Simulation summary

## In3Ga2AlAs6 (Cm)
MACE-MPA-0 (machine-learned potential) results
volume: 26.6 Å³ per atom

## TiSnO4 (P-3m1), at 2 GPa
SevenNet-0 (machine-learned potential) results
volume: 26.5 Å³ per atom